Calculated properties

r2SCAN+rVV10 gives BaRh2Sb2 [P4/nmm, No. 129] a largest atomic moment of 0.34 μB, a magnetisation of 0.04 T, a size of the spin polarisation at Fermi level of 1 % and a lead of parallel spins over the best other order of 0.8 meV per magnetic atom.